bare TiN(100), MoCl5 adsorbed on a full inhibitor layer of benzaldehyde (bound by benzaldehyde → benzaldehyde*; 2.2 per nm²), less one molecule per cell,, 1.78 nm² cell | r2SCAN+rVV10 (remark: the inhibitors move aside, over an unknown barrier) | shortest adsorbate–surface Cl–Ti distance (Cl of the adsorbate, Ti of the surface): 2.42 angstrom | h(Mo) of the precursor above the uppermost heavy atom of the unperturbed layer: -1.5 angstrom | net Bader charge on the adsorbed molecule: -1.52 e